Simulation summary

PdSe (space group P42/m), (110) surface; DFT (r2SCAN); E_vac − E_F: 5.47 eV
Ti-Nb-Mo compound Ti3Nb2Mo (space group P21/m), (013) face; DFT (r2SCAN); E_vac − E_F: 4.47 eV
Sc6Se2S3(10-1) slab (space group C2/m); DFT (r2SCAN); E_vac − E_F: 2.90 eV
yttrium iron boride (YFeB2) (space group Pnma), (101) face; DFT (r2SCAN); E_vac − E_F: 2.66 eV
molybdenum cobalt phosphide (MoCoP) (space group Pnma), (013) face; DFT (r2SCAN); E_vac − E_F: 4.33 eV
Y5Co2Te2 (space group Cmcm), (001) surface; DFT (r2SCAN); E_vac − E_F: 3.71 eV
Ba2PtSb2 (space group C2/m), (20-1) surface; DFT (PBEsol); E_vac − E_F: 3.19 eV
Y-Ru-In compound YRuIn5 (space group P4/mmm), (113) face; DFT (r2SCAN); E_vac − E_F: 4.05 eV
Re2Fe3Al4 (space group C2/m), (11-3) surface; DFT (r2SCAN); E_vac − E_F: 4.71 eV
alpha-Na2IrO3(001) slab; DFT (r2SCAN); E_vac − E_F: 2.00 eV
palladium sulfide (Pd6S) (space group P-31c), (10-11) face; DFT (r2SCAN); E_vac − E_F: 4.72 eV
Au-In-Al compound Au6InAl2 (space group I4/mmm), (112) face; r2SCAN+rVV10; E_vac − E_F: 4.71 eV